Simulation summary

compound; symmetry; functional; κ_ph(300 K) along a from HSE06 Boltzmann transport calculations [W/mK]; lattice thermal conductivity along the b axis at 300 K from the Boltzmann transport equation with HSE06 [W/mK]; c-axis κ_l at T = 300 K obtained by solving the BTE at the HSE06 level [W/mK]; κ-weighted median phonon MFP (HSE06, BTE, 300 K) [nm]; direction-averaged LTC in the isotopically pure limit at 300 K (phonon BTE at the HSE06 level) [W/mK]; proportion of heat-carrying phonon scattering due to 4-phonon interactions at 300 K (Peierls-Boltzmann equation, HSE06 hybrid functional) [%]
rhombohedral ZnTiF6; R-3; hybrid DFT (HSE06); 1.95; 1.95; 2.21; 2.0; 2.04; 30.8